First-principles data

BaFeSnTe4 in I-4 by DFT-PBEsol (remark: doubtful) => DOS within ~0.2 eV of E_F 0.208 states/eV per atom, spin polarization near the Fermi level -83.38 %
Hf2N2Se in P-3m1 by DFT-PBEsol => electron effective mass m* 0.41 m₀
Ga6Sb5Bi in P-4m2, tetragonal by DFT-PBE (remark: without LO-TO splitting) => ω_max(Γ) 213 cm-1
SnGeSeTe in Pm, monoclinic, under 0.5 GPa by DFT (LDA) => V/N 26.0 Å^3/atom
WTaFe2 in Fm-3m, cubic by DFT-PBE => DOS within ~0.2 eV of E_F 0.831 states/eV per atom, mean Fermi speed 3.104 10⁵ m/s, spin polarization near the Fermi level 59.23 %, maximum spin magnetic moment on a single atom 1.535 Bohr magnetons
LaYH6O6 in P-6, -1.2% biaxial strain in the (0001) plane by DFT-r2SCAN => strain perpendicular to the (0001) plane 0.893 %
Pb5GeSi2 in Cm, monoclinic by r²SCAN+D3(BJ) => DOS within ~0.2 eV of E_F 0.158 states/eV per atom
SiGe5N8 in Cc, -1.6% biaxial strain in the (001) plane by DFT-PBE (remark: doubtful) => hole effective mass m_h* harmonically averaged over directions 1.708 m₀
Sr2TiSnO6 in I4/m, tetragonal, at the lattice parameters of Sr2ZrSnO6 by DFT-PBE (remark: without LO-TO splitting) => ω_max(Γ) 670 cm-1
Cs2NaCoF6 in Fm-3m, cubic, uniaxial ε_[111] = -1.5%, ε_⊥ = 0 by DFT-PBEsol => spin polarization near the Fermi level -100 %, maximum spin magnetic moment on a single atom 3.085 Bohr magnetons, total energy per atom referenced to zero strain 1.090 meV/atom, stress along the uniaxial loading direction (positive for tension) -1.160 GPa
Cr2Mn3Fe in Amm2, orthorhombic by DFT-PBE => formation energy 0.12 eV atom⁻¹
CoNi3Si8 in Cmmm, orthorhombic, strained +6.75% in shear between [100] and [001] by MACE-MPA-0 (machine-learned potential) => total energy per atom referenced to zero strain 7.935 meV/atom, shear stress component 2.874 GPa